Computed values

When a Bi_Pt center in SnPtS3Se [C2/m, #12] (1/8 substitution) is calculated with PBEsol, the substitution energy E_sub is 1.10 eV. When CaIn2Te3S [C2, #5] is calculated with GAM, the harmonic mean of the directional hole effective masses is 0.581 mₑ. When ScAgTe2 (11-20) [R3m, #160] (6.3 Å thin film) is calculated with HSE06, the theoretical E_gap is 1.66 eV. We ran PBEsol+DMFT on a La_Ca center in CaCo5 [P6/mmm, #191] (1/6 substitution) and found that its largest long-lived d-shell local moment in the paramagnetic state is 1.080 Bohr magnetons and its max. d-shell μ_inst is 1.658 Bohr magnetons. We ran r2SCAN on the (110) surface of MgHf3N [Cmcm] (12.5 Å film) and found that its workfunction is 3.27 eV. When an As_Ge center in Y8CGe3Te4 [R-3m, #166] (1/6 substitution) is calculated with HSE06 (remark: doubtful: it includes the strain energy of another functional's geometry), the substitution energy E_sub is -1.93 eV. We ran vdW-DF-C09 on a V_Ir⁰ center in Fe3Ir [R-3m, #166] (32-atom supercell, Fe-rich conditions) (remark: doubtful: it includes the strain energy of another functional's geometry) and found that its formation enthalpy is 2.78 eV. When Au substituting for Pd (12-fold site) in YPd5Si [P4/mmm] (1 in 20) is calculated with PBEsol, the density of states within about 0.4 eV of the Fermi energy is 0.180 states/eV per atom. When I substituting for S (site 4 of 10) in Hf2Zr2NbS10 [P3m1] (1 in 30) is calculated with LDA, the density of states within about 0.4 eV of the Fermi energy is 0.293 states/eV per atom. We ran r2SCAN on the (11-20) surface of HgZnSeTe [P3m1] (6.4 Å film) and found that its conduction band minimum below the vacuum level is 3.96 eV. When a Se_Cl center in Fr2PtCl6 [Fm-3m, #225] (1/24 substitution) is calculated with HSE06, the theoretical E_LUMO − E_HOMO is 1.563 eV, the net spin magnetisation per cell is 1 Bohr magnetons and the max. atomic spin moment m_s is 0.551 Bohr magnetons. When AgIn (10-10) [P6/mmm, #191] (13.1 Å thin film) is calculated with r2SCAN+SOC (remark: doubtful: it includes the strain energy of another functional's geometry), the surface formation energy is 0.55 J/m^2. We ran PBEsol on ordered Mg0.5Hg0.5Te (11-20) [P3m1, #156] (4.6 Å thin film) and found that its conduction band minimum below the vacuum level is 3.41 eV. When the (100) surface of Ir2Si [Pnma] (7.9 Å film) is calculated with HSE06, the workfunction is 4.96 eV. We ran AM05 on C substituting for O (6-fold site) in SrCu2O3 [Cmmm] (5.56% C) and found that its density of states within about 0.4 eV of the Fermi energy is 0.397 states/eV per atom. When Zr2Nb2C3 [C2/m, #12] is calculated with SCAN, the density of states within about 0.4 eV of the Fermi energy is 0.301 states/eV per atom. When ZnCdHg4S2Se4 [Cm, #8] is calculated with Stillinger-Weber (force field), the incompressibility is 60 GPa. We ran PBEsol on Mo8IrRuPt4Ni2 [Imm2] and found that its density of states within about 0.4 eV of the Fermi energy is 0.923 states/eV per atom and its excess enthalpy over a mechanical mixture of Amm2 Mo4RuPt2Ni and Amm2 Mo4IrPt2Ni is 0.211 meV/atom. We ran r2SCAN on the (100) surface of BaRhIrSn2 [P4/nmm] (4.6 Å film) and found that its density of states within about 0.2 eV of the Fermi energy is 0.555 states/eV per atom. When a (100) film of W2Pt4Ni3 (about 8 Å thick (on the ordered crystal's own axes), with Co for the outermost Ni) is calculated with PBEsol, the average nearest-neighbor distance ⟨d_NN⟩ is 2.522 Å, the thickness d from the bottommost to the topmost atom is 6.624 Å and the nearest-neighbor distance between a substituted site and the rest of the film is 2.474 Å. We ran rMS-RPBEl on a neutral Ga-on-Mn antisite in Cr3MnGa2 [P4mm] (24-atom cell, from the pure elements) (remark: doubtful: it includes the strain energy of another functional's geometry) and found that its formation enthalpy is 0.47 eV. We ran PBEsol on a Cd_Ag center in NaY2AgSe4 [P2/m, #10] (1/4 substitution) and found that its substitution energy E_sub is 0.08 eV. When Ru3Ir2NiAl2 [P4/mmm] is calculated with SevenNet-0 (machine-learned potential), the average volume per atom is 13.7 Å³/atom. We ran r2SCAN+rVV10 on Ru5Ir6Co [Immm, #71] (remark: doubtful: it includes the strain energy of another functional's geometry) and found that its heat of formation is 0.00 eV per atom.